[r²SCAN] Zr₂TiGa₃ intermetallic in #123: electronic density of states near the Fermi level (within about 0.2 eV) = 0.801 states/eV per atom
[HSEsol] tantalum molybdenum carbide TaMoC₂ in #187: electronic density of states near the Fermi level (within about 0.2 eV) = 0.376 states/eV per atom, average band velocity magnitude at EF = 4.624 10⁵ m/s, Hill shear modulus = 211.4 GPa, isotropic Young's modulus in the Voigt–Reuss–Hill (VRH) scheme = 531.1 GPa, elastic stiffness coefficient c11 = 618.5 GPa, elastic stiffness coefficient c12 = 246.6 GPa
[r²SCAN] GeSi₄C in #44, +0.8% strain applied along the [010] axis: mean atomic volume = 17.0 A^3/atom
[r²SCAN] Hf₂Mn₃Ru intermetallic in #166: electronic density of states near the Fermi level (within about 0.2 eV) = 0.793 states/eV per atom, spin polarization near the Fermi level = -7.16 %, largest local spin magnetic moment μ_spin = 2.780 μB
[PBEsol] CoNi₅ intermetallic in #10: mean atomic volume = 10.4 A^3/atom
[HSE06] magnesium scandium niobium oxide Mg₂ScNbO₆ in #225: theoretical VBM–CBM gap = 2.45 eV
[PBEsol] Ni3P in I-4: electronic density of states near the Fermi level (within about 0.4 eV) = 0.647 states/eV per atom
[r²SCAN] Hf₂MnCo₃ intermetallic in #166 (remark: doubtful): lowest optical phonon frequency at Γ (imaginary shown as negative) = 120.7 cm-1
[LDA] scandium tantalum sulfide ScTaS₄ in #10: bulk modulus B0 = 50 GPa
[G0W0+BSE] Ga₂BN₃ in #44, under 7.5 GPa pressure: 589 nm refractive index with excitonic contributions included = 2.389
[MEAM (force field)] PtCu₃ intermetallic in #129, (001) biaxial strain, ε = -2.4%: mean atomic volume = 12.6 A^3/atom
[PET-MAD-S 1.6+D3(BJ) (machine-learned potential)] In₂Al₅Sb₆As in #160: lowest optical phonon frequency at Γ (imaginary shown as negative) = 23.48 cm-1
[r²SCAN] SnTi3C2Se2 in P3m1, at 4 GPa: relative volume change = -4.502 %
[PBEsol] potassium nickel lead oxide K₂NiPbO₄ in #10, ISPIN = 1: total energy minus that of the run with ferromagnetic starting moments = 602.1 meV per Ni atom
[SCAN+rVV10] indium aluminum oxide InAlO₃ in #161, (0001) biaxial strain, ε = -1%: theoretical VBM–CBM gap = 3.16 eV
[HSE06] Ag3SCl2 in Immm: electronic density of states near the Fermi level (within about 0.2 eV) = 0.252 states/eV per atom
[PBEsol] Na₃Ba₃Sb₂Bi in #189, under 3 GPa pressure: mean atomic volume = 31.7 A^3/atom
[HISS+SOC] Ca2IrNi3P4 in P-4m2, at 8 GPa: theoretical VBM–CBM gap = 0.00 eV
[AM05] Ti₂NiCd₅ intermetallic in #139: electronic density of states near the Fermi level (within about 0.2 eV) = 0.804 states/eV per atom
[MACE-MPA-0 (machine-learned potential)] RuCo₃Al₄ intermetallic in #123: E_form = -0.62 eV per atom
[MACE-MPA-0 (machine-learned potential)] Mn2NiGaN in P4/mmm: E_form = -0.32 eV per atom
[RPA@r²SCAN] HgSnSeTe in #38: E_form = -0.12 eV per atom
[r²SCAN+rVV10] C22H12Te4 in P-1 (remark: doubtful): harmonic average of the effective mass of holes over crystal directions = 2.528 m0
[r²SCAN] Ag3BiO4 in I-42m: E_form = -0.34 eV per atom